formula, space group, system, method, remark, result
ScTa2Ru (010) surface, Immm, 4.5 Å film, DFT-HSE06, -, mean density of states in a window of roughly ±0.2 eV centred on EF 0.820 states/eV per atom
WPtAu, P4/nmm, -, DFT-PBEsol, -, mean density of states in a window of roughly ±0.2 eV centred on EF 0.433 states/eV per atom; Voigt–Reuss–Hill shear modulus 68.14 GPa; polycrystalline Young's modulus (Hill) 186.9 GPa; single-crystal elastic constant C11 433.6 GPa; single-crystal elastic constant C12 148.1 GPa; single-crystal elastic constant C13 178.6 GPa
TiTa2W2Mo4, C2/m, "(100) surface, 12.8 Å film", vdW-DF, -, mean density of states in a window of roughly ±0.2 eV centred on EF 0.779 states/eV per atom
AuAgIn, -, "thin film exposing the (001) face, about 9 Å thick, with Ni for the outermost Au", DFT-PBEsol, doubtful, mean density of states in a window of roughly ±0.2 eV centred on EF 0.570 states/eV per atom
MgCu5 (110) surface, C2/m, 10.0 Å film, r²SCAN+rVV10, -, mean density of states in a window of roughly ±0.2 eV centred on EF 0.335 states/eV per atom
CoGe (100) surface, Pnma, 13.4 Å film, DFT-HSE06, "doubtful: the cells may be in different spin or electronic states, so their differences needn't come from the stated change", mean density of states in a window of roughly ±0.2 eV centred on EF 0.171 states/eV per atom
Rh3Co7, Amm2, -, DFT-r2SCAN, -, mean density of states in a window of roughly ±0.2 eV centred on EF 0.774 states/eV per atom; spin polarisation near the Fermi level -60.27 %; Voigt–Reuss–Hill shear modulus 93.75 GPa; polycrystalline Young's modulus (Hill) 248.0 GPa; maximum local spin moment 2.050 μB; Poisson's ratio νH in the Hill approximation 0.323
WCo3 (100) surface, Pmmn, 6.1 Å film, DFT-PBEsol, -, mean density of states in a window of roughly ±0.2 eV centred on EF 0.974 states/eV per atom; spin polarisation near the Fermi level -49.22 %; maximum local spin moment 0.974 μB
CoAuSn4, -, "thin film exposing the (10-10) face, about 8 Å thick ({211} on the underlying cubic axes)", HSE12s, -, mean density of states in a window of roughly ±0.2 eV centred on EF 0.459 states/eV per atom
Ti3MnPd4 (110) surface, P4/mmm, 6.5 Å film, DFT-PBEsol, -, mean density of states in a window of roughly ±0.2 eV centred on EF 1.033 states/eV per atom; spin polarisation near the Fermi level -21.09 %; maximum local spin moment 2.122 μB
Pt5Ge2 (001) surface, C2/c, 11.1 Å film, DFT-PBEsol, -, mean density of states in a window of roughly ±0.2 eV centred on EF 0.515 states/eV per atom
MgScGa (10-10) surface, P6_3/mmc, 4.1 Å film, DFT-HSE06, -, mean density of states in a window of roughly ±0.2 eV centred on EF 0.797 states/eV per atom
TiNi2Ga (110) surface, P4/mmm, 6.4 Å film, HSE12+SOC, doubtful, mean density of states in a window of roughly ±0.2 eV centred on EF 0.504 states/eV per atom
BaAg3Sb2 (100) surface, C2/m, 7.9 Å film, DFT-r2SCAN, -, mean density of states in a window of roughly ±0.2 eV centred on EF 0.197 states/eV per atom
MgRhSb, F-43m, "(110) surface, 10.9 Å film", DFT-PBEsol, -, mean density of states in a window of roughly ±0.2 eV centred on EF 0.687 states/eV per atom
MgZnIn (11-20) surface, P-6m2, 13.9 Å film, rVV10, -, mean density of states in a window of roughly ±0.2 eV centred on EF 0.410 states/eV per atom